Calculated properties

## solid Cr(C5H7O3)3 (C5H7O3 has SMILES COC(=O)C=C(C)[O-]), molecular crystal, space group P-1, 2 formula units per primitive cell, hypothetical packing copied from the Al analogue
r²SCAN-D4//rev-vdW-DF2 results
remark: the same calculation in rev-vdW-DF2 missed its lab check on differences between like compounds; melting and decomposition are ignored; this method overstates metal-organics' vapor pressures, on average over tenfold; a very soft mode may overstate the entropy and pressure
log10 of the vapor pressure in Pa at 25 °C: -2.3
log10 of the vapor pressure in Pa at 75 °C: 1.0
log10 of the vapor pressure in Pa at 125 °C: 3.4
log10 of the vapor pressure in Pa at 175 °C: 5.3
temperature for a sublimation pressure of 1 Torr: 370 K

## extra H atom placed interstitially in amorphous In-Ga-Sn-Zn oxide with In:Ga:Sn:Zn = 2:1:1:2, 145-atom sample no. 3, Fermi level at the conduction band minimum, against ½H2
DD-PBE0 results
remark: a learned potential made the glass; not checked against measurements
defect formation energy at the lowest-energy site, q = +1: -0.63 eV
minimum E_form over sites (q = -1, non-hydride structures omitted at q = -1): 0.17 eV

## gaseous NiO, name: nickel monoxide
G0W0@ωB97X-D3(BJ)//ωB97X-D3(BJ) results
remark: not checked against measurements
EB of occupied level 1 (numbered from the HOMO, degenerate levels grouped): 8.8 eV
EB of occupied level 2 (numbered from the HOMO, degenerate levels grouped): 9.7 eV
EB of occupied level 3 (numbered from the HOMO, degenerate levels grouped): 9.9 eV
EB of occupied level 4 (numbered from the HOMO, degenerate levels grouped): 10.3 eV
EB of occupied level 5 (numbered from the HOMO, degenerate levels grouped): 10.5 eV
EB of occupied level 6 (numbered from the HOMO, degenerate levels grouped): 11.0 eV

## bimolecular gas-phase exchange NbBr5 + SiH(CH3)3 → NbHBr4 + SiBr(CH3)3
ωB97X-D3(BJ) results
d(Nb-Br) for the reacting bond of reactant 1: 2.45 angstrom
first-reactant Mayer bond order for the Nb–Br bond that undergoes reaction: 1.16
q_Hirshfeld(Nb) in the first reactant: 0.61 e
separation between the Si and H atoms of the second reactant's reacting bond: 1.49 angstrom
Si–H Mayer bond order in the second reactant (reacting bond): 0.94
Hirshfeld charge of the silicon atom in the second reactant: 0.36 e

## amorphous In-Ga-O with In:Ga = 2:1, O atom (neighbours In at 2.06 Å (which has 5 O), In at 2.15 Å (6 O), In at 2.20 Å (6 O), In at 2.36 Å (6 O)), defect-free, quenched sample 3
r²SCAN results
remark: not checked against measurements; a learned potential made the glass
initial-state chemical shift of the O 1s binding energy from its mean in the defect-free film: 0.34 eV

## amorphous Ga-Zn-O with Ga:Zn = 1:2, Ga atom (bonded to 4 O; 2.92 Å from the defect) at interstitial H (charge +1; as a hydroxyl; nearest metals Zn at 2.4 Å, Ga at 2.4 Å, Zn at 2.5 Å, Zn at 2.7 Å and Ga at 2.9 Å)
HSE06 on r²SCAN geometries results
remark: such values missed their lab check; a learned potential made the glass
⁷¹Ga quadrupolar coupling constant C_Q: -13.3 MHz

## single interstitial Si atom in a-Ni60Nb40, relaxed from the largest voids, mean over sites
PBEsol on r²SCAN geometries results
remark: not checked against measurements; a learned potential made the glass
formation energy in the Si-rich limit (bulk Si reference): -1.27 eV
insertion energy at the transition state of the easiest hop, with respect to bulk Si: 0.13 eV

## the reaction HCOOH* → HCO* + OH* on Ru(0001) precovered with 3.1 Me-amd per nm², 1.59 nm² cell, Me-amd: N,N'-dimethylacetamidinate
r²SCAN+rVV10//rev-vdW-DF2 results
remark: the same calculation in rev-vdW-DF2 missed its lab check on clean surfaces' barriers; it binds differently on the clean surface; the clean surface's cell may differ in width
transition-state destabilization relative to the clean surface, both energies referenced to the gas (positive = less stable): 0.49 eV

## Mo(N(CH3)2)4 adsorbed on Si-terminated tetragonal MoSi2(112)
rev-vdW-DF2 results
remark: some starts fell apart, so it may be short-lived
minimum Mo(ads)-Mo(surf) bond distance: 2.81 angstrom
shortest Mo-Si distance (adsorbate Mo, surface Si): 2.87 angstrom
max. Mo-N bond length (adsorbate): 2.37 angstrom

## monoclinic HfO2 (P21/c), Zr_Hf–La_Hf pair, charge 0, spin 1/2, about C1 symmetry, nucleus: O with 2 Hf at 2.04 to 2.10 Å, 1 O at 2.09 Å and 1 La at 2.36 Å, with the most spin
r²SCAN on HSE06 geometries results
¹⁷O quadrupole coupling constant: -7.39 MHz
net spin within the atom's Voronoi cell: 0.461 electrons

## N/H anion-codoped Pca21 ZrO2, N on 3.12% and H on 3.12% of the anion sublattice, stress-free, Zr32O60N2H2 cell, uniform polarization reversal with oxygen crossing the cation planes, through Pbcm
HSE06 on r²SCAN+rVV10 geometries results
calculated energy gap (at the transition state): 4.89 eV

## amorphous indium gallium zinc oxide with an atomic ratio of In:Ga:Zn = 5:1:3, O atom (bonded to 1 Ga and 2 Zn; 2.57 Å from the defect) at an O vacancy holding two H (charge 0; as two H on metals; the missing O was bonded to 2 In and 2 Zn; nearest metals In at 2.1 Å, Zn at 2.3 Å, In at 2.4 Å, Zn at 2.6 Å and Zn at 3.7 Å)
HSE06 on r²SCAN geometries results
remark: such values missed their lab check; a learned potential made the glass
electric quadrupole coupling constant C_Q of the O-17 nucleus: 5.43 MHz

## orthorhombic antipolar ZrO2 (space group No. 61, Pbca) containing aluminum on 6.25% and vanadium on 6.25% of its cation sites, stress-free, one quasi-random Zr28Al2V2O64 cell
r²SCAN+rVV10 results
remark: not checked against measurements
total energy relative to monoclinic: 49.1 meV per formula unit

## 4H-SiC, point defect As_i, 4H polytype, charge +5, no free-carrier scattering, 1e20 defects/cm³
r²SCAN + T-matrix and Boltzmann transport results
remark: this method missed its lab check on dopants that give free carriers; the defect's scattering is probably a little low
lattice thermal conductivity perpendicular to the c axis at 300 K: 172 W m-1 K-1
phonon thermal conductivity parallel to the c-axis at T = 300 K: 156 W m-1 K-1

## amorphous Ga-Zn-O with Ga:Zn = 1:1, O atom (bonded to 1 Ga and 2 Zn; 3.72 Å from the defect) at an O vacancy (charge +2; the missing O was bonded to 2 Ga and 1 Zn; nearest metals Zn at 2.1 Å, Ga at 2.1 Å, Ga at 2.5 Å, Ga at 3.1 Å and Ga at 3.7 Å)
HSE06 on r²SCAN geometries results
remark: such values missed their lab check; a learned potential made the glass; includes a lasting rearrangement of the glass
electric quadrupole coupling constant C_Q of the O-17 nucleus: 5.35 MHz

## amorphous In-Zn-O with In:Zn = 1:1, O atom (neighbours In at 2.03 Å (which has 4 O), In at 2.23 Å (5 O), In at 2.30 Å (6 O), In at 2.32 Å (6 O)), defect-free, quenched sample 6, 1 eV broadening, energy scale calibrated to ZnO's measured peak
r²SCAN with half a core hole results
remark: such values missed their lab check; a learned potential made the glass
O K-edge absorption onset at a cross section of 0.25 Mb: 530.44 eV
normalized first moment of the O K-edge XAS spectrum over 528–548 eV: 538.31 eV
O K-edge XAS peak position (1st of 5 peaks): 532.5 eV
energy of the 2nd of 5 maxima in the oxygen K-edge X-ray absorption spectrum: 534.2 eV
O K-edge absorption peak energy (3rd of 5 peaks): 537.4 eV
location of the 4th of 5 maxima in the O K-edge absorption cross-section: 539.9 eV

## magnesium and tungsten co-doped zinc blende AlN, 6.25 at.% Mg and 2.08 at.% W on the cation sublattice, stress-free, one quasi-random Al44Mg3WN48 cell
r²SCAN+rVV10 results
remark: not checked against measurements
total energy relative to the wurtzite structure: 40.2 meV per formula unit

## hydroxylated (-111) face of monoclinic-phase ZrO2 with bridge-bonded OH at an areal density of 4.5 nm⁻², band of the Zr-O stretch of O bonded to Hf and Zr (mixed with the antisymmetric Zr-O stretch of O bonded to Hf and three Zr; one mode per cell) at the reacting site after the step O-HfCl3* + H2O → O-HfCl2(OH)* + HCl (earlier: HfCl4 binds at O-H and loses Cl as HCl), 1.3 nm² cell
rev-vdW-DF2 results
remark: such values missed their lab check in r2SCAN+rVV10; the product may have lower forms; less sure, as it couples to atoms that were held
harmonic normal-mode frequency: 591 cm⁻¹

## HfO2:Ba (Pca2₁, 6.25% cation-site substitution, 3.12% of O sites vacant for charge balance), (001) film at 0% biaxial strain, one quasi-random Hf30Ba2O62 cell, lowest unconstrained path found for polarization reversal in 32 formula units
LDA results
remark: not checked against measurements
ferroelectric switching energy barrier: 24.6 meV per formula unit

## dissociation step CO(a) → C(a) + O(a) on Mo(110) with a pre-existing adlayer of 6.2 I atoms per nm², 1.12 nm² cell
optB88-vdW//rev-vdW-DF2 results
remark: not checked against measurements
ΔrE for separately adsorbed species: -1.25 eV

## bare ZrN(100) surface, ordered monolayer of the phosphonic acid C6H7O3P (R-PO(OH)2 → RPO3H* + ½ H2, R = phenyl), 3.18 molecules per nm², 1 per cell
rev-vdW-DF2 results
remark: this kind of calculation missed its lab check; such tilts were far too large
chain tilt with respect to the substrate normal: 39 °

## the reaction PH2* → PH* + H* on Rh(100)
rev-vdW-DF2 results
remark: not checked against measurements
ΔrE for separately adsorbed species: -1.47 eV

## a 5-atom Zn cluster on bare β-Mo2N(001), unreacted with the surface
r²SCAN+rVV10 results
remark: this method missed its lab check; the slab's magnetism may be an artefact
E(heaped or upright) − E(flat-lying): 1.43 eV

## gaseous MnEt(CO)4, name: tetracarbonyl(ethyl)manganese
G0W0@ωB97X-D3(BJ)//ωB97X-D3(BJ) results
remark: not checked against measurements
EB of occupied level 1 (numbered from the HOMO, degenerate levels grouped): 8.1 eV
EB of occupied level 2 (numbered from the HOMO, degenerate levels grouped): 8.3 eV
EB of occupied level 3 (numbered from the HOMO, degenerate levels grouped): 8.5 eV
EB of occupied level 4 (numbered from the HOMO, degenerate levels grouped): 9.0 eV
EB of occupied level 5 (numbered from the HOMO, degenerate levels grouped): 12.9 eV
EB of occupied level 6 (numbered from the HOMO, degenerate levels grouped): 13.8 eV

## corundum (Al2O3), Hf_Al–C_Al pair, charge +1, spin 1/2, about C3 symmetry, nucleus: Hf with 6 O at 1.99 to 2.08 Å, part of the defect, 3.09 Å from the atom with the most spin
r²SCAN on HSE06 geometries results
remark: this charge is never the stable one; the isotropic part lacks core polarization
¹⁷⁷Hf Fermi contact hyperfine interaction: -7.02 MHz
¹⁷⁷Hf dipolar HFC A_dip (A∥ = A_iso + 2A_dip): 0.03 MHz

## amorphous Ga-Zn-O with Ga:Zn = 2:1, Ga atom (bonded to 5 O; to 4 O without the defect; 3.47 Å from the defect) at interstitial H (charge -1; as a hydroxyl; nearest metals Zn at 2.4 Å, Ga at 2.4 Å, Ga at 2.4 Å, Zn at 2.5 Å and Ga at 2.6 Å)
LAK on r²SCAN geometries results
remark: such values missed their lab check; a learned potential made the glass; metals trap two of the electrons; includes a lasting rearrangement of the glass
⁷¹Ga quadrupolar coupling constant C_Q: 13.3 MHz

## amorphous In-Ga oxide (In:Ga = 1:1), O atom (of a hydroxyl; neighbours Ga at 2.01 Å (which has 5 O), In at 2.13 Å (5 O), In at 2.44 Å (6 O); H at 0.982 Å; 0.98 Å from the defect) at interstitial H (charge -1; as a hydroxyl; nearest metals Ga at 2.3 Å, Ga at 2.5 Å, In at 2.6 Å, Ga at 2.6 Å and In at 2.9 Å)
HSE06 ΔSCF on r²SCAN geometries results
remark: a learned potential made the glass; metals trap two of the electrons, and in HSE06 such forms are almost never as stable as charge +1; includes a lasting rearrangement of the glass; without the cell's charged background, about 0.2 eV higher per unit of positive charge
O 1s BE shift vs. mean O BE of the defect-free film: 0.85 eV

## zinc-blende GaAs (F-43m), Zn on Ga's site next to a vacancy of As, charge 0, atom: As with 1 Zn at 2.38 Å and 3 Ga at 2.43 to 2.45 Å, 2.4 Å from the defect
HSE06 ΔSCF on r²SCAN geometries results
remark: such values missed their lab check; one k-point can split like atoms by about 0.3 eV
change in arsenic 3d binding energy from its perfect-crystal value: -0.24 eV

## a shorted capacitor of wurtzite ZnO (0001) between Ti-ended TiN(111) electrodes, 8 cation planes thick, rock-salt TiN strained to fit the film, single domain, at the interface that the polarization points away from
r²SCAN+rVV10 results
remark: not checked against measurements; an interface reacted; the film reconstructed here
number of contacts per unit area between film O and electrode Ti atoms: 33.3 per nm²
shortest contact distance between film O and electrode Ti atoms: 2.06 angstrom
mean contact distance between the film's oxygen and the electrode's titanium atoms: 2.12 angstrom
number of contacts per unit area between film Zn and electrode Ti atoms: 30.1 per nm²
shortest contact distance between film Zn and electrode Ti atoms: 2.60 angstrom
mean contact distance between the film's zinc and the electrode's titanium atoms: 2.95 angstrom

## InP, point defect Sb_In, net spin 0 μB at charge +2 and 1 μB at charge +1
HISS results
remark: this method missed its lab check
(2+/1+) thermodynamic transition level above the valence band edge: 1.09 eV
(2+/1+) thermodynamic transition level below the conduction band edge: 0.64 eV

## oxygen vacancy in amorphous indium–magnesium oxide (In:Mg atomic ratio 5:1)
HSE06 results
remark: a learned potential made the glass; not checked against measurements; the RPA puts such levels lower in energy; leaves out sites that trap nothing; some of its traps are shallow in r2SCAN, and may ionise in a larger cell
SD of the (+2/0) CTL over sites: 0.38 eV
standard deviation among sites of the charge-state transition level (+2/0), after any energetically downhill hop in either charge state: 0.32 eV
inter-site standard deviation of the ε(+2/0) transition level, same-site charge states: 0.30 eV

## ordered Hf0.5Zr0.5O2 (Pc), Y_Zr–F_O pair, polar orthorhombic phase, Hf and Zr in alternate (001) planes, charge -1, spin 1/2, on the O site with 1 Hf and 2 Zr at a mean 2.11 Å, about C1 symmetry, nucleus: Zr with 6 O at 2.11 to 2.40 Å and 1 F at 2.19 Å, with the most spin
PBEsol on HSE06 geometries results
remark: hardly checked against measurements for such a metal; this charge is never the stable one; much of the isotropic part may be the PAW potential's error; the isotropic part is numerically unsure by about 3 MHz; the orbital term is left out, and may be large; the isotropic part lacks core polarization
⁹¹Zr Fermi contact term A_iso: 51.6 MHz